Computed values

At the r2SCAN+rVV10 level, lithium- and titanium-codoped wurtzite AlN, with 4.17% and 8.33% of cation sites occupied, respectively (cell and ions relaxed to zero stress, single Al42Ti4Li2N48 SQS cell) (remark: not checked against measurements) shows a unit-cell dimension a of 3.128 angstrom and a c lattice parameter of 4.975 angstrom.